Relaxed structures from a DFT study of interstitial H near the interface of Al2O3 on In-terminated InAs(001)

They can include metastable forms and reference structures, such as a clean host or a free molecule. Learned potentials proposed many of the starting structures, and made any amorphous part.

A periodic cell (Al62As40H3In48O104, net moment 1 μB), relaxed in r2SCAN:
257
Lattice="12.2171 0 0 0 12.2171 0 -0.1269 -0.2775 28.9809" pbc="T T T"
O 10.135 10.023 0.001
In 2.688 0.234 0.313
In 11.962 9.045 0.413
In 6.298 8.728 0.492
In 6.183 2.979 0.592
In 8.944 6.15 0.552
In 9.204 11.838 0.623
As 1.449 4 1.323
As 4.431 7.287 1.615
As 1.447 10.601 1.733
As 10.712 1.326 1.9
As 4.433 1.487 1.863
As 7.394 10.58 1.986
As 7.558 4.57 2.114
As 10.669 7.452 2.052
In 12.007 5.414 2.853
In 3.046 9.022 3.114
In 9.114 2.883 3.387
In 2.876 2.972 3.352
In 9.034 9.031 3.417
In 0.004 12.045 3.428
In 5.905 12.142 3.443
In 5.897 6.027 3.469
H 0.793 6.682 4.319
As 1.474 1.396 4.932
As 7.528 1.402 4.903
As 10.679 4.39 4.898
As 4.385 4.464 4.941
As 7.496 7.533 4.933
As 4.44 10.49 4.868
As 10.603 10.558 4.911
As 1.679 7.706 5.036
In 5.997 2.939 6.42
In 9.083 5.973 6.351
In 2.988 12.062 6.426
In 9.064 12.09 6.433
In 12.153 2.876 6.464
In 6.023 9.071 6.462
In 12.093 9.06 6.485
In 3.01 5.987 6.582
As 7.561 4.465 7.913
As 10.588 7.453 7.944
As 4.513 1.372 7.952
As 10.583 1.396 7.97
As 1.417 4.432 7.996
As 4.573 7.523 8.03
As 1.447 10.577 7.962
As 7.546 10.586 7.992
In 2.975 2.893 9.478
In 9.053 2.943 9.473
In 6.078 5.944 9.535
In 12.068 5.915 9.521
In 9.066 8.999 9.472
In 3.025 9.092 9.472
In 6.039 12.12 9.543
In 12.117 12.084 9.475
As 1.493 7.476 10.858
As 1.414 1.394 11.006
As 4.531 4.368 11.008
As 10.607 10.541 10.969
As 7.557 1.463 11.055
As 10.555 4.387 11.095
As 7.587 7.479 11.054
As 4.488 10.618 11.059
In 2.958 5.947 12.406
In 0.027 9.012 12.365
In 9.106 -0.118 12.489
In 6.015 9.016 12.525
In 2.96 -0.033 12.58
In 12.091 2.819 12.599
In 9.105 5.988 12.644
In 6.014 2.911 12.667
As 4.38 7.499 13.926
As 10.839 7.508 13.912
As 1.442 4.433 13.982
As 1.407 10.576 13.982
As 7.492 10.664 13.951
As 10.65 1.224 14.204
As 4.46 1.39 14.235
As 7.463 4.536 14.213
In 9.209 9.154 15.163
In 8.774 2.595 15.382
In 3.188 3.292 15.533
In 0.006 5.947 15.532
In 2.926 9.137 15.526
In 5.73 6.002 15.65
H 8.237 7.71 15.65
In 12.002 11.672 15.733
In 5.887 11.878 15.729
O 7.198 1.333 16.014
O 4.728 10.09 16.129
O 11 9.897 16.267
O 4.009 5.012 16.522
O 10.877 5.114 16.743
O 6.38 7.548 16.934
O 1.385 6.708 16.994
O 3.77 7.703 17.15
O 1.185 0.07 17.226
Al 5.158 8.765 17.222
O 2.384 2.612 17.34
O 8.296 9.812 17.265
O 8.931 2.672 17.429
O 1.742 9.627 17.481
Al 3.03 6.101 17.589
O 9.741 7.727 17.598
Al 7.951 8.071 17.583
Al 9.787 5.949 17.735
Al 7.255 1.361 17.781
O 11.457 1.779 17.792
O 8.137 5.34 17.815
Al 0.926 1.68 17.927
Al 10.737 9.193 17.855
O 6.006 0.08 17.95
Al 1.328 8.072 18.13
Al 1.853 11.143 18.388
O 8.656 0.464 18.45
Al 8.665 10.956 18.529
Al 8.206 3.785 18.575
O 5.703 9.629 18.612
Al 9.979 1.757 18.71
O 6.715 2.794 18.738
O 10.426 10.666 18.8
O 11.997 8.459 18.916
O 3.42 11.478 18.932
Al 2.933 3.133 18.96
O 2.606 4.871 18.954
Al 5.096 11.239 19.002
O 2.419 7.353 19.312
O 7.568 7.711 19.316
O 5.507 5.133 19.435
O 10.016 5.885 19.477
O 1.593 2.121 19.591
O 9.199 3.048 19.866
Al 6.376 6.51 19.893
O 0.779 11.525 19.88
O 8.035 10.226 19.956
O 4.225 2.64 20.087
Al 5.787 3.546 20.051
Al 6.569 9.164 20.197
Al 11.187 11.517 20.15
O 10.609 0.942 20.307
O 0.229 6.181 20.335
Al 1.941 5.7 20.419
O 5.268 7.827 20.353
O 11.546 3.395 20.471
Al 11.129 5.041 20.527
Al 3.559 7.916 20.539
Al 11.639 7.824 20.565
Al 9.066 6.621 20.832
O 5.546 10.789 20.771
Al 0.833 2.797 21.029
O 9.896 8.166 20.956
O 7.464 6.079 21.242
O 2.977 9.423 21.233
Al 1.537 -0.061 21.41
Al 10.092 2.402 21.361
Al 8.929 9.739 21.429
O 3.097 6.513 21.497
O 10.609 10.539 21.522
O 3.293 0.087 21.625
Al 4.223 1.647 21.641
O 6.693 3.588 21.574
O 1.721 4.228 21.563
O 5.923 1.089 21.655
O 10.118 5.531 21.868
O 7.357 8.812 21.934
Al 4.088 10.653 21.93
O 0.305 8.278 21.962
O 0.83 1.401 22.094
Al 6.598 11.741 22.24
O 8.769 1.684 22.345
O 8.278 11.173 22.345
Al 1.665 9.336 22.509
O 0.85 10.935 22.467
Al 7.073 2.18 22.599
Al 7.092 5.153 22.712
O 3.831 2.708 22.933
O 10.988 2.981 22.922
O 5.287 5.176 22.99
Al 4.041 6.416 22.955
Al 11.423 10.769 23.094
O 4.831 7.929 23.161
O 5.366 10.937 23.176
Al 1.511 4.579 23.342
Al 8.983 0.21 23.441
O 0.138 5.614 23.399
Al 6.544 8.163 23.384
O 10.856 0.222 23.498
O 8.471 4.343 23.506
Al 12.078 1.701 23.636
Al 10.447 4.961 23.578
O 3.023 10.394 23.597
O 7.157 0.585 23.783
Al 0.021 7.427 23.78
O 1.8 8.221 23.837
Al 4.797 3.74 23.909
O 2.854 5.57 24.027
O 7.242 6.627 23.968
O 6.349 2.86 24.178
O 11.495 9.367 24.163
O 1.084 3.139 24.258
O 10.477 6.731 24.288
Al 4.268 11.319 24.449
O 8.945 11.354 24.944
O 6.587 9.089 24.966
O 4.494 0.697 25.053
Al 8.352 3.628 25.109
Al 2.695 9.166 25.054
O 0.667 0.885 25.199
Al 6.496 1.287 25.324
O 10.083 4.141 25.324
O 4.523 4.525 25.543
Al 7.503 10.479 25.529
Al 3.419 5.947 25.705
O 0.367 7.508 25.675
Al 7.348 6.411 25.76
O 3.591 7.745 25.77
O 4.224 10.159 25.783
O 8.186 2.008 25.887
Al 1.329 2.451 25.856
Al 12.001 9.264 25.881
Al 10.48 6.901 26.02
O 1.452 10.127 25.988
O 7.284 4.632 26.149
Al 5.226 8.439 26.172
O 6.461 11.742 26.219
O 11.404 10.914 26.387
Al 0.708 11.761 26.368
O 5.873 6.872 26.547
O 8.776 7.12 26.486
Al 9.727 11.187 26.536
Al 4.114 1.403 26.629
O 5.662 2.251 26.706
O 2.776 2.395 26.737
Al 5.696 4.05 26.758
Al 10.911 4.023 26.854
O 8.454 9.974 26.919
O 0.168 3.086 26.984
O 2.297 5.627 27.025
O 10.765 8.437 26.958
O 11.418 5.702 27.061
Al 0.774 6.582 27.15
Al 5.125 10.985 27.117
Al 8.732 1.786 27.593
O 4.065 -0.014 27.745
O 9.557 0.23 27.697
O 5.526 9.402 27.72
Al 9.113 8.575 27.756
O 0.97 0.324 27.947
O 10.051 2.909 27.931
H 9.125 5.051 28.076
O 5.063 4.264 28.39
O 0.993 7.554 28.535
In 11.911 1.949 28.746
O 7.56 1.552 28.836
O 8.021 7.744 28.925
In 3.177 5.133 28.951

A periodic cell (Al62As40H3In48O104, charge +1), relaxed in r2SCAN:
257
Lattice="12.2171 0 0 0 12.2171 0 -0.1269 -0.2775 28.9809" pbc="T T T"
O 10.145 10.031 0.023
In 2.683 0.185 0.306
In 11.958 9.024 0.429
In 6.287 8.744 0.453
In 8.884 6.169 0.61
In 6.094 3.116 0.683
In 9.262 11.822 0.678
As 1.393 4.169 1.429
As 4.381 7.34 1.517
As 1.432 10.59 1.745
As 4.421 1.46 1.848
As 10.699 1.397 1.915
As 10.672 7.395 2.03
As 7.399 10.578 1.978
As 7.401 4.734 2.294
In 0.084 5.765 3.22
In 2.987 8.952 3.158
In 2.849 2.947 3.301
In 9.082 2.965 3.41
In 9.096 9.031 3.35
In -0.002 12.067 3.42
In 5.904 12.126 3.436
In 5.663 6.264 3.662
H 4.589 7.433 4.557
As 1.534 7.395 4.766
As 4.45 10.443 4.837
As 7.579 1.35 4.885
As 1.499 1.367 4.938
As 10.751 4.371 4.881
As 10.658 10.514 4.898
As 4.393 4.309 4.955
As 7.658 7.537 4.964
In -0.022 8.908 6.346
In 6.043 2.851 6.423
In 9.184 5.917 6.365
In 6.038 9.012 6.433
In 3.01 12.013 6.419
In 9.1 12.024 6.423
In 12.167 2.844 6.474
In 2.979 5.947 6.465
As 7.588 4.431 7.884
As 10.657 7.44 7.937
As 1.453 10.488 7.89
As 4.531 1.314 7.955
As 10.595 1.351 7.958
As 1.448 4.4 7.979
As 4.551 7.459 7.955
As 7.556 10.539 7.972
In 3.041 9.052 9.438
In 12.138 12.018 9.433
In 2.993 2.862 9.468
In 9.066 2.913 9.464
In 6.078 5.916 9.489
In 12.103 5.88 9.515
In 9.095 8.969 9.452
In 6.061 12.073 9.546
As 1.528 7.442 10.849
As 1.432 1.339 10.97
As 7.575 1.431 11.044
As 4.556 4.337 10.986
As 7.602 7.441 11.014
As 10.631 10.504 10.953
As 4.5 10.567 11.041
As 10.58 4.351 11.08
In 2.995 5.92 12.405
In 0.052 8.979 12.36
In 6.041 8.975 12.519
In 9.128 12.07 12.48
In 2.975 -0.072 12.572
In 12.117 2.779 12.583
In 9.119 5.961 12.627
In 6.03 2.885 12.661
As 4.408 7.471 13.929
As 10.849 7.483 13.896
As 7.505 10.645 13.935
As 1.459 4.409 13.964
As 1.422 10.547 13.979
As 10.668 1.199 14.191
As 4.463 1.375 14.221
As 7.476 4.514 14.199
In 9.217 9.137 15.165
In 8.791 2.575 15.376
In 3.196 3.282 15.542
In 0.024 5.929 15.524
In 2.938 9.114 15.538
H 8.243 7.693 15.617
In 5.756 5.98 15.674
In 12.017 11.656 15.738
In 5.894 11.868 15.723
O 7.208 1.319 15.999
O 4.747 10.076 16.112
O 11.004 9.885 16.259
O 4.016 5.007 16.523
O 10.895 5.099 16.735
O 6.403 7.545 16.932
O 1.396 6.715 16.978
O 3.792 7.698 17.139
O 1.191 0.066 17.222
Al 5.18 8.763 17.218
O 2.381 2.609 17.342
O 8.324 9.793 17.274
O 8.929 2.667 17.419
O 1.742 9.621 17.474
Al 3.037 6.105 17.595
O 9.749 7.711 17.583
Al 7.964 8.055 17.604
Al 9.796 5.933 17.719
Al 7.253 1.361 17.772
O 11.451 1.762 17.782
O 8.142 5.332 17.773
O 6.001 0.081 17.933
Al 0.921 1.675 17.93
Al 10.724 9.193 17.854
Al 1.314 8.071 18.127
O 8.65 0.462 18.445
Al 1.852 11.136 18.389
Al 8.667 10.956 18.532
Al 8.202 3.787 18.561
O 5.726 9.632 18.603
Al 9.975 1.754 18.708
O 6.708 2.798 18.722
O 10.429 10.672 18.796
O 11.989 8.464 18.916
O 3.423 11.461 18.924
Al 2.924 3.136 18.965
O 2.6 4.875 18.953
Al 5.101 11.238 18.995
O 2.421 7.357 19.297
O 7.577 7.697 19.332
O 5.511 5.138 19.426
O 9.995 5.874 19.465
O 1.581 2.128 19.594
O 9.186 3.044 19.855
Al 6.361 6.516 19.912
O 0.778 11.533 19.876
Al 5.787 3.549 20.045
O 8.034 10.23 19.961
O 4.22 2.648 20.087
Al 6.566 9.174 20.206
Al 11.185 11.522 20.15
O 10.606 0.948 20.305
O 0.219 6.198 20.333
O 5.258 7.841 20.348
Al 1.93 5.706 20.419
O 11.534 3.409 20.455
Al 11.117 5.055 20.526
Al 3.547 7.927 20.535
Al 11.633 7.841 20.574
Al 9.047 6.639 20.81
O 5.541 10.791 20.765
O 9.889 8.178 20.945
Al 0.813 2.807 21.031
O 2.963 9.429 21.236
O 7.452 6.092 21.256
Al 1.528 -0.048 21.41
Al 10.081 2.41 21.356
Al 8.924 9.75 21.437
O 3.086 6.524 21.493
O 10.601 10.552 21.525
O 3.285 0.097 21.619
Al 4.218 1.656 21.642
O 6.688 3.598 21.572
O 1.701 4.24 21.565
O 5.917 1.096 21.654
O 10.107 5.558 21.862
O 7.349 8.821 21.938
Al 4.078 10.664 21.919
O 0.291 8.295 21.978
O 0.824 1.413 22.099
O 8.761 1.694 22.348
Al 6.591 11.751 22.25
O 8.27 11.179 22.361
Al 1.656 9.353 22.524
O 0.836 10.95 22.465
Al 7.064 2.19 22.598
Al 7.084 5.166 22.722
O 3.831 2.716 22.938
O 10.985 2.992 22.906
O 5.278 5.186 22.988
Al 4.032 6.425 22.951
Al 11.412 10.791 23.098
O 4.822 7.937 23.163
O 5.347 10.95 23.172
Al 1.488 4.598 23.342
O 0.117 5.635 23.414
Al 6.535 8.175 23.39
Al 8.974 0.225 23.451
O 10.846 0.241 23.507
O 8.47 4.367 23.51
Al 12.066 1.719 23.639
Al 10.424 4.994 23.574
O 2.999 10.404 23.598
O 7.145 0.601 23.789
Al 0 7.451 23.791
Al 4.792 3.753 23.913
O 1.769 8.246 23.863
O 2.837 5.586 24.021
O 7.228 6.641 23.987
O 6.353 2.881 24.18
O 11.471 9.406 24.187
O 1.071 3.156 24.261
O 10.452 6.76 24.293
Al 4.243 11.334 24.439
O 6.575 9.111 24.966
O 8.929 11.39 24.968
O 4.477 0.705 25.054
Al 8.34 3.645 25.11
Al 2.669 9.191 25.076
O 0.64 0.915 25.23
Al 6.496 1.307 25.334
O 10.081 4.152 25.314
O 4.514 4.551 25.544
Al 7.493 10.495 25.54
Al 3.392 5.96 25.698
O 0.326 7.528 25.691
Al 7.34 6.427 25.778
O 3.574 7.759 25.778
O 4.202 10.174 25.776
O 8.177 2.037 25.912
Al 1.331 2.477 25.86
Al 11.97 9.307 25.902
Al 10.472 6.93 26.027
O 1.421 10.164 26.018
O 7.269 4.648 26.154
Al 5.212 8.456 26.166
O 6.453 11.764 26.229
O 11.368 10.961 26.447
Al 0.675 11.805 26.414
O 8.773 7.113 26.526
Al 4.103 1.417 26.626
O 5.879 6.908 26.577
Al 9.684 11.241 26.571
O 5.646 2.265 26.701
O 2.774 2.418 26.744
Al 10.931 4.038 26.825
Al 5.68 4.059 26.765
O 8.444 9.983 26.93
O 0.208 3.15 27.007
O 2.26 5.631 27.01
O 10.754 8.46 26.981
O 11.37 5.725 27.092
Al 5.105 11.007 27.1
Al 0.743 6.593 27.155
Al 8.703 1.871 27.637
O 4.037 -0.006 27.737
O 5.513 9.432 27.707
O 9.413 0.254 27.753
Al 9.109 8.591 27.769
O 10.086 2.938 27.919
O 0.95 0.386 27.996
H 8.814 4.854 28.245
O 5.007 4.296 28.386
O 1 7.545 28.546
In 11.951 2.079 28.804
O 7.56 1.866 28.92
In 3.115 5.169 28.939
O 8.031 7.771 28.957

A periodic cell (Al62As40H3In48O104, net moment 1 μB), relaxed in r2SCAN:
257
Lattice="12.2171 0 0 0 12.2171 0 -0.1269 -0.2775 28.9809" pbc="T T T"
O 10.158 9.981 0.04
In 2.697 0.212 0.333
In 6.321 8.707 0.492
In 11.977 9.006 0.501
In 6.15 2.978 0.601
In 8.984 6.107 0.579
In 9.239 11.808 0.638
As 1.357 4.151 1.312
As 4.43 7.299 1.621
As 1.465 10.59 1.767
As 10.732 1.328 1.895
As 4.372 1.537 1.9
As 7.404 10.573 1.988
As 7.542 4.564 2.111
As 10.705 7.358 2.111
In 3.014 8.977 3.18
In 9.131 2.901 3.353
In 2.757 3.083 3.354
In 0.133 5.715 3.353
In 9.073 9.011 3.395
In 0.012 12.049 3.442
In 5.886 12.153 3.41
In 5.899 6.038 3.47
H 1.444 4.58 4.165
As 1.504 7.532 4.829
As 1.457 1.409 4.946
As 7.536 1.399 4.871
As 10.615 4.398 4.92
As 4.411 4.459 4.942
As 7.499 7.549 4.929
As 4.44 10.498 4.86
As 10.602 10.556 4.908
In 6.01 2.927 6.401
In 9.05 5.974 6.368
In 12.134 8.995 6.381
In 2.977 12.059 6.411
In 9.052 12.083 6.415
In 12.112 2.895 6.46
In 2.947 6.032 6.46
In 6.011 9.073 6.451
As 4.509 1.369 7.935
As 7.54 4.456 7.923
As 10.595 7.463 7.917
As 1.429 10.545 7.916
As 10.563 1.386 7.965
As 1.421 4.449 7.955
As 4.532 7.513 7.98
As 7.538 10.583 7.985
In 2.962 2.904 9.44
In 9.071 8.996 9.449
In 3.015 9.086 9.441
In 12.106 12.057 9.439
In 9.045 2.936 9.47
In 12.067 5.913 9.487
In 6.037 5.952 9.505
In 6.028 12.119 9.53
As 1.483 7.476 10.841
As 1.406 1.385 10.968
As 4.513 4.367 10.994
As 7.573 7.475 11.023
As 10.6 10.536 10.96
As 4.474 10.613 11.041
As 7.544 1.459 11.052
As 10.555 4.39 11.079
In 2.945 5.949 12.393
In 0.021 9.007 12.355
In 6.011 9.016 12.505
In 9.097 12.095 12.48
In 2.949 -0.032 12.559
In 12.089 2.813 12.575
In 9.094 5.99 12.622
In 6 2.915 12.655
As 4.373 7.502 13.91
As 10.828 7.505 13.903
As 7.485 10.659 13.944
As 1.433 4.429 13.972
As 1.402 10.575 13.972
As 10.644 1.225 14.191
As 4.448 1.39 14.224
As 7.455 4.537 14.202
In 9.206 9.155 15.163
In 8.768 2.597 15.378
In 3.18 3.293 15.529
In 0.001 5.946 15.527
In 2.925 9.14 15.521
In 5.721 6.01 15.639
H 8.236 7.709 15.649
In 12.001 11.675 15.728
In 5.881 11.881 15.724
O 7.193 1.333 16.011
O 4.728 10.091 16.124
O 10.996 9.901 16.266
O 4.004 5.015 16.513
O 10.878 5.114 16.746
O 6.379 7.548 16.928
O 1.382 6.709 16.99
O 3.769 7.704 17.137
O 1.181 0.07 17.223
Al 5.157 8.767 17.219
O 2.383 2.612 17.34
O 8.297 9.81 17.266
O 8.928 2.67 17.426
O 1.739 9.627 17.477
Al 3.028 6.103 17.587
O 9.742 7.727 17.597
Al 7.95 8.068 17.583
Al 9.791 5.949 17.741
Al 7.252 1.36 17.779
O 11.455 1.779 17.79
O 8.142 5.34 17.818
O 6.003 0.079 17.947
Al 0.924 1.68 17.927
Al 10.736 9.194 17.855
Al 1.326 8.073 18.129
O 8.654 0.462 18.447
Al 1.85 11.143 18.386
Al 8.664 10.955 18.531
Al 8.205 3.783 18.575
O 5.701 9.629 18.611
Al 9.978 1.755 18.71
O 6.714 2.793 18.738
O 10.426 10.665 18.802
O 11.996 8.459 18.917
O 3.417 11.477 18.927
Al 2.933 3.133 18.962
O 2.607 4.872 18.952
Al 5.094 11.239 19.003
O 2.424 7.355 19.306
O 7.564 7.712 19.314
O 5.51 5.132 19.438
O 10.019 5.888 19.483
O 1.591 2.122 19.591
O 9.198 3.046 19.864
Al 6.376 6.51 19.897
O 0.778 11.526 19.879
O 8.035 10.226 19.96
O 4.224 2.64 20.09
Al 5.788 3.545 20.054
Al 6.568 9.164 20.199
Al 11.186 11.516 20.154
O 10.608 0.941 20.307
O 0.232 6.184 20.338
Al 1.943 5.699 20.421
O 5.267 7.827 20.354
O 11.545 3.396 20.473
Al 11.132 5.043 20.534
Al 3.558 7.918 20.54
Al 11.64 7.827 20.569
Al 9.069 6.619 20.841
O 5.544 10.789 20.772
Al 0.831 2.796 21.032
O 9.896 8.166 20.96
O 7.465 6.08 21.246
O 2.977 9.424 21.236
Al 1.538 -0.061 21.41
Al 10.091 2.4 21.364
Al 8.928 9.74 21.435
O 3.097 6.514 21.497
O 10.61 10.54 21.526
O 3.294 0.087 21.625
Al 4.225 1.646 21.645
O 6.694 3.587 21.578
O 1.72 4.227 21.564
O 5.924 1.088 21.661
O 10.119 5.529 21.875
O 7.357 8.812 21.938
Al 4.088 10.654 21.936
O 0.305 8.283 21.967
O 0.828 1.399 22.096
Al 6.599 11.741 22.248
O 8.77 1.68 22.349
O 8.279 11.172 22.352
Al 1.665 9.338 22.514
O 0.851 10.937 22.468
Al 7.075 2.18 22.606
Al 7.09 5.153 22.717
O 3.834 2.707 22.938
O 10.988 2.978 22.924
O 5.285 5.176 22.991
Al 4.04 6.418 22.957
Al 11.426 10.77 23.1
O 4.832 7.929 23.16
O 5.368 10.935 23.181
Al 1.509 4.579 23.344
O 0.138 5.616 23.407
Al 6.544 8.164 23.391
Al 8.982 0.206 23.451
O 10.855 0.221 23.508
O 8.467 4.342 23.511
Al 12.078 1.699 23.642
Al 10.445 4.965 23.586
O 3.025 10.396 23.604
O 7.158 0.586 23.791
Al 0.025 7.432 23.793
O 1.803 8.225 23.841
Al 4.798 3.741 23.915
O 2.852 5.571 24.028
O 7.237 6.626 23.977
O 6.352 2.861 24.185
O 11.502 9.377 24.177
O 1.087 3.135 24.254
O 10.477 6.737 24.29
Al 4.273 11.314 24.458
O 6.588 9.086 24.977
O 8.942 11.344 24.955
O 4.5 0.692 25.062
Al 8.344 3.626 25.116
Al 2.691 9.171 25.066
O 0.661 0.888 25.216
Al 6.497 1.285 25.336
O 10.076 4.145 25.327
O 4.52 4.53 25.546
Al 7.506 10.467 25.555
Al 3.412 5.949 25.708
O 0.377 7.518 25.681
Al 7.343 6.409 25.771
O 3.593 7.747 25.771
O 4.226 10.158 25.794
O 8.186 2.007 25.898
Al 1.329 2.456 25.857
Al 12.003 9.272 25.899
Al 10.472 6.906 26.022
O 1.455 10.14 26.004
O 7.277 4.63 26.159
Al 5.225 8.438 26.183
O 6.464 11.738 26.232
O 11.406 10.922 26.417
Al 0.707 11.775 26.401
O 8.77 7.117 26.496
Al 9.726 11.187 26.545
Al 4.113 1.4 26.637
O 5.874 6.874 26.566
O 5.657 2.253 26.712
O 2.776 2.394 26.736
Al 5.687 4.051 26.768
Al 10.905 4.031 26.856
O 8.461 9.968 26.947
O 0.171 3.107 26.976
O 2.295 5.637 27.03
O 10.759 8.439 26.95
O 11.414 5.71 27.057
Al 5.127 10.983 27.13
Al 0.769 6.589 27.156
Al 8.729 1.785 27.61
O 9.53 0.216 27.715
O 5.535 9.399 27.73
O 4.065 -0.016 27.758
Al 9.127 8.561 27.775
O 10.061 2.9 27.933
O 0.977 0.351 27.98
H 9.153 5.053 28.075
O 5.038 4.266 28.394
O 0.991 7.568 28.535
O 7.544 1.584 28.843
In 11.944 2.025 28.777
In 3.157 5.133 28.962
O 8.059 7.717 28.962
